First-principles data

gaseous CrOCl, name: chlorooxochromium by binary-encounter-Bethe (BEB) theory on Hartree-Fock orbitals with an ωB97M-V threshold (remark: not checked against measurements; its ionization threshold is unsure; Hartree-Fock's electronic state may differ from DFT's) → maximum total electron-impact ionization cross section 7.41 Å², electron ionization (EI) cross-section peak energy 84 eV
*SiCH₃ → *CH₃ + *Si on theta-CuAl₂(001) (Al-terminated) by rev-vdW-DF2 → C-Si bond length in the transition state (breaking bond) 2.27 Å, TS imaginary mode frequency with a frozen slab (absolute value) 206 1/cm, transition-state net Bader charge of the adsorbate -1.30 e, ZPE correction to the forward barrier -0.06 eV
clean TiN (100) facet, reaction ZnEt2 → ZnEt* + Et* (ZnEt2 = diethylzinc), 1.16 nm² surface unit cell by r2SCAN+rVV10 (remark: not checked against measurements) → ΔE, separated reactants → adsorbed products -0.53 eV
gas-phase ion-pair dissociation e⁻ + IF₅ → IF₄⁺ + F⁻ + e⁻ by CCSD(T)//ωB97X-D3(BJ) (remark: not checked against measurements) → thermodynamic threshold energy at 0 K 10.10 eV